Within SevenNet-l3i5 (machine-learned potential), InN [F-43m, No. 216] is found to have a bulk modulus of 126 GPa. Measurements on InN (wurtzite, P63mc) find a bulk modulus of 126 GPa.

Within r²SCAN, In4AlP3As2 [R3m] is found to have a mean electron effective mass of 0.06 electron masses.

Within PBEsol, a slab cut parallel to the (001) plane of ordered Sn0.5Ge0.5O2 (about 8 Å thick ({101} on the underlying tetragonal axes), with S for the outermost O) is found to have an electron affinity of 5.8 eV.

PbGeSi6C6Sn2 [Pm, No. 6] was studied in r²SCAN, where its density of states within about 0.4 eV of the Fermi level equals 0.143 states/eV per atom.